a free-standing (001) film of 6 cation layers cut from polar orthorhombic (Pca21) ZrO2, polar axis c, with 2 × (O added as a peroxide) on each face per 27 Å² cell, faces named by its polarization as cut; r2SCAN+rVV10 (remark: not checked against measurements; the film left that phase as it relaxed, and what it became depends on the search; rough); triplet energy relative to the singlet 3.1 eV